[MACE-MPA-0 (machine-learned potential)] AgNi3 in Pmm2: highest zone-centre vibration of the computed cell = 278.6 cm⁻¹